HSE12s predicts that Ni₅Ag₃ in Cmmm, No. 65 (on the lattice of Ni5Cu3) has an electronic density of states near the Fermi level (within about 0.2 eV) of 0.246 states/eV per atom, a near-E_F spin polarization of -8.38 % and a maximum site-projected spin moment of 1.038 μB.
HSE06 gives MoMnCu₆ in P6̄m2, No. 187 (on the lattice of MoMnCo6) a calculated E_gap of 0.00 eV.
HSE06+D3 predicts that Na₂H₁₆SO₁₂ in P1̄, No. 2 (+0.75% biaxial strain in the (001) plane) has a calculated E_gap of 7.14 eV.
r2SCAN+rVV10 predicts that Hf₃SSe₃Te₂ in Cm, No. 8 (-2.25% uniaxial strain along [010], other dimensions held) has a calculated E_gap of 0.00 eV.